1. amorphous InGaZnO$_4$ generated with a cooling rate of 270 K/ps, O atom (bonded to 2 In and 2 Zn; 2.81 Å from the defect) at interstitial H (charge -1; as a hydroxyl; nearest metals Zn at 2.2 Å, Zn at 2.3 Å, In at 2.5 Å, In at 2.6 Å and In at 2.7 Å): LAK on r2SCAN geometries (remark: such values missed their lab check; a learned potential made the glass; metals trap two of the electrons, and in HSE06 such forms are almost never as stable as charge +1; includes a lasting rearrangement of the glass) ¹⁷O quadrupolar coupling constant C_Q -1.64 MHz